DFT results

r²SCAN+rVV10 predicts that orthorhombic Sr2MgAs2 (Cmc21, no. 36) has an atomic volume of 28.5 Å3/atom.
r²SCAN+rVV10 gives monoclinic Ba2CaAl2P4 (C2/m, no. 12) an atomic volume of 24.8 Å3/atom.